Calculated properties

1. trigonal As1 K1 O6 Te1 (#149): r2SCAN+rVV10 bulk modulus 70 GPa
2. orthorhombic Gd1 Mg7 (#63): PBE bulk modulus 37 GPa
3. orthorhombic Cu2 Te3 Zn1 (#44): r2SCAN+rVV10 bulk modulus 60 GPa
4. Gd2OsB6 (Pmma): PBE bulk modulus 201 GPa
5. monoclinic K2 O5 Ti2 (#12): r2SCAN bulk modulus 69 GPa
6. monoclinic Cr1 F6 Sc1 (#14): r2SCAN+U bulk modulus 20 GPa
7. cubic Lu1 Os2 Sc1 (#225): r2SCAN bulk modulus 167 GPa
8. orthorhombic Mg2 N3 Nb1 (#36): r2SCAN bulk modulus 125 GPa